First-principles data

Li3PaPu2Se6 (No. 12) | r2SCAN | dNN(Li–Se): 2.84 Å | dNN(Pa–Se): 2.88 Å | dNN(Pu–Se): 2.95 Å
Au2O(TeO3)2 (No. 32) | r²SCAN+rVV10 | dNN(Te–O): 1.89 Å | dNN(Au–O): 1.97 Å
Ni2IrSi (No. 69) | r2SCAN | dNN(Ni–Si): 2.33 Å | dNN(Ir–Si): 2.43 Å | Ni–Ni nearest-neighbor distance: 2.50 Å
PbInNpCl6 (No. 163) | r²SCAN+rVV10 | dNN(Np–Cl): 2.75 Å | dNN(Pb–Cl): 2.89 Å | dNN(In–Cl): 3.14 Å
KTaI3Cl3 (No. 160) | r²SCAN+rVV10 | dNN(Ta–Cl): 2.36 Å | dNN(Ta–I): 2.75 Å | dNN(K–Cl): 3.43 Å
NaSr2CeF8 (No. 119) | r²SCAN+U | dNN(Ce–F): 2.41 Å | dNN(Sr–F): 2.49 Å | dNN(Na–F): 2.50 Å
LiAuCm4O8 (No. 65) | r2SCAN | dNN(Li–O): 1.99 Å | dNN(Au–O): 2.00 Å | shortest Cm–O bond length: 2.33 Å
Ni2AgSn4 (No. 166) | r2SCAN | dNN(Ni–Sn): 2.59 Å | dNN(Ni–Ag): 2.69 Å
KCuScCl6 (No. 5) | r²SCAN+rVV10 | dNN(Cu–Cl): 2.29 Å | dNN(Sc–Cl): 2.41 Å | dNN(K–Cl): 3.07 Å
Gd5Sn3 (P63/mcm) | r2SCAN | dNN(Gd–Sn): 3.10 Å | Gd–Gd nearest-neighbor distance: 3.28 Å
Sr2Co2O5 (No. 123) | r²SCAN+U | dNN(Co–O): 1.81 Å | dNN(Sr–O): 2.68 Å
perovskite ScRhO3 | r2SCAN | dNN(Rh–O): 2.02 Å | dNN(Sc–O): 2.08 Å
Ba2In3Bi5 (No. 72) | r²SCAN+rVV10 | dNN(In–Bi): 2.91 Å | dNN(Ba–Bi): 3.73 Å
TaNb7 (I4/mmm) | r2SCAN | Nb–Nb nearest-neighbor distance: 2.85 Å | dNN(Ta–Nb): 2.86 Å
SrGeRuO5 (No. 15) | r2SCAN | dNN(Ge–O): 1.76 Å | dNN(Ru–O): 1.86 Å | dNN(Sr–O): 2.49 Å
Ca3MgIn3 (C2/m) | r2SCAN | dNN(Mg–In): 2.83 Å | In–In nearest-neighbor distance: 2.88 Å | dNN(Ca–In): 3.31 Å